r²SCAN+U predicts that Na2CuO2 in #36 has an energy gain ΔE of the spin-spiral (SS) state vs. the lowest collinear state of 0.7 meV per magnetic atom, a twist rate of the spin spiral of 259 ° per nm, a spin-spiral period of 14 Å and a deviation from collinearity of the nearest mutually rotated spins in the spin spiral of 75 degrees.
r2SCAN meta-GGA predicts that Cu3InO6 in #10 has a magnetic moment per atom of 0.00 μB per atom.
r2SCAN meta-GGA predicts that Tm7Te in #63 has a cell volume per atom of 29.2 Å³ per atom.
r²SCAN+U predicts that LaCo2AlO5 in P1 has a maximum atomic magnetic moment μ_max of 2.60 Bohr magnetons, a magnetisation μ_0M of 0.09 T and a magnetic energy difference ΔE = E_other − E_FM (lowest-energy other order) of -45 meV per magnetic atom.
r2SCAN meta-GGA predicts that NiGe6 in #164 has a volumetric mass density of 5.95 g/cm³, an E_hull (compound itself excluded from the hull) of 37 meV/atom, a cohesive energy of the solid of 4.03 eV per atom and a N(E_F) of 0.16 per eV per atom.
r2SCAN meta-GGA predicts that LaYIrO5 in #12 has a volumetric mass density of 7.35 g/cm³, an E_hull (compound itself excluded from the hull) of 27 meV/atom and a cohesive energy of the solid of 6.40 eV per atom.
r²SCAN+rVV10 gives FeIn2Se3S in #1 a volumetric mass density of 5.02 g/cm³, an E_hull (compound itself excluded from the hull) of 45 meV/atom and a cohesive energy of the solid of 3.65 eV per atom.
r²SCAN+rVV10 predicts that Zn3Fe2Ga4Te12 in #121 has a volumetric mass density of 5.67 g/cm³, an E_hull (compound itself excluded from the hull) of 42 meV/atom and a cohesive energy of the solid of 3.05 eV per atom.
r2SCAN meta-GGA predicts that CaLaFe3O7 in #4 has a maximum atomic magnetic moment μ_max of 3.54 Bohr magnetons, a magnetisation μ_0M of 0.00 T and a magnetic energy difference ΔE = E_other − E_FM (lowest-energy other order) of -238.5 meV per magnetic atom.
r²SCAN+rVV10 gives BaNiS2 in #63 a G of 27 GPa and a Young's modulus of 69 GPa.
r2SCAN meta-GGA gives Mo2SiO5 in #155 a maximum atomic magnetic moment μ_max of 0.58 Bohr magnetons, a magnetisation μ_0M of 0.00 T and a magnetic energy difference ΔE = E_other − E_FM (lowest-energy other order) of -5 meV per magnetic atom.
When SrS (Fm-3m) is measured, the formation enthalpy is -472.4 kJ/mol (298 K). r2SCAN meta-GGA predicts that SrS in #194 has a heat of formation of -2.35 eV per atom.
r²SCAN+rVV10 gives CsAgCuF6 in C2/c a cell volume per atom of 15.9 Å³ per atom.
PBEsol+DMFT at 600 K with a fixed double counting gives Hf2V2C3 in #12 a magnetic-ion contribution to the states at the poorer edge of the DMFT gap (0 if there is no gap or a wide band sets it) of 0.00 %.
r2SCAN meta-GGA gives Ca3TiOS4 in #1 a cell volume per atom of 20.6 Å³ per atom.
spin-polarised G0W0 from HSE06 (with PBEsol+U's spin-orbit coupling added) predicts that La2CuFeO6 in #148 (start: HSE06) has a fundamental gap from one-shot GW on top of HSE06 including spin–orbit effects of 1.85 eV, a splitting between majority- and minority-spin CBMs (HSE06-based G0W0, SOC included) of 1.70 eV and an offset of the lowest unoccupied d level above the conduction band edge from HSE06-based G₀W₀ including spin-orbit coupling of 0.00 eV.
r2SCAN meta-GGA predicts that ScAgC in #12 has a magnetic moment per atom of 0.00 μB per atom.
r2SCAN meta-GGA predicts that HfTiMnC in #107 has a maximum atomic magnetic moment μ_max of 2.55 Bohr magnetons, a magnetisation μ_0M of 0.34 T, an absolute value of the spin polarization at E_F of 55 % and a magnetic energy difference ΔE = E_other − E_FM (lowest-energy other order) of 95 meV per magnetic atom.
r²SCAN+rVV10 predicts that Y2CoSe2F4 in P63/mmc has a heat of formation of -2.97 eV per atom.
r2SCAN meta-GGA gives SrAl3 in Cmcm a heat of formation of -0.27 eV per atom.
r2SCAN meta-GGA gives Cr8B in #59 a volumetric mass density of 6.65 g/cm³, an E_hull (compound itself excluded from the hull) of 14 meV/atom, a cohesive energy of the solid of 3.87 eV per atom and a N(E_F) of 0.24 per eV per atom.
r²SCAN+rVV10 gives P4S10 in #186 a magnetic moment per atom of 0.00 μB per atom.
r²SCAN+rVV10 predicts that HoOBr in #59 has a volumetric mass density of 6.23 g/cm³ and an E_hull (compound itself excluded from the hull) of 88 meV/atom.
r2SCAN meta-GGA predicts that YMoN2 in #62 has a volumetric mass density of 7.37 g/cm³, a cohesive energy of the solid of 6.14 eV per atom and a N(E_F) of 0.076 per eV per atom.